Crystal & System & Method & Remark & Mean effective coordination number of Al & Mean bond length of Al [Å] & Mean Bader charge of Al [e] & Shortest distance from Al to H [Å] & Mean change in the bond vectors far from the dopants [Å] \\
\hline
free-standing (101) slab of tetragonal (P42/nmc) HfO$_2$ with 6 cation layers & indexed on a 3.6 × 3.6 × 5.2 Å cell, bare, doped with 1 Al for Hf and 1 interstitial H per 45 Å² cell, dopants in the second cation layer & r2SCAN+rVV10 & not checked against measurements; the doped film is only metastable & 4.6 & 1.850 & 2.50 & 2.15 & 0.03 \\